Calculated properties

Within HISS, a vacant Si site near the interface between a SiO₂ overlayer and Si₀.₇₅Ge₀.₂₅(110) constrained to the in-plane lattice of Si (8.7 Å into the Si0.75Ge0.25 from interface 1, at a site bonded to 4 Si) (remark: one site in one model; shallow levels aren't counted; a nearby site is lower; a lower state of another sort isn't counted) is found to have a most stable defect charge state with the Fermi energy at the valence-band maximum of Si₀.₇₅Ge₀.₂₅ of 1 e and a stable charge state at the CBM of Si₀.₇₅Ge₀.₂₅ of -2 e.